First-principles data

DFT-PBEsol predicts that the (001) surface of V4CuTe8 (F-43m) (10.7 Å film) has a work function of 4.92 eV. DFT-PBEsol gives a neutral Al interstitial in MgGd3AlS7 (P63) (24-atom cell) a largest shift of a host atom of 0.369 Å. DFT-PBEsol predicts that the (10-11) facet of Co2PdNi2 (R-3m, #166) (6.6-Å-thick slab) has a density of states within about 0.2 eV of the Fermi level of 1.544 states/eV per atom, a spin polarisation near the Fermi level of -73.58 % and a largest spin moment on one atom of 1.903 μB. PBEsol+DMFT gives the (110) facet of B19 TiPt (4.7-Å-thick slab) a largest lasting moment of a d shell in the paramagnet of 0.169 μB, a largest instantaneous moment of a d shell of 1.594 μB and a mass enhancement of the quasiparticles of 1.161.